{"formula": "wurtzite AlN", "case": "yttrium–vacancy defect pair (Y_Al–V_N), charge +3, atom: Y with 4 N at 2.14 to 2.83 Å, part of the defect", "xc": "PBEsol ΔSCF on r2SCAN geometries", "remark": "such values missed their lab check, which had only other elements", "Y 3d core-level binding energy shift relative to substitutional Y on the Al site in charge state 0 [eV]": 2.58}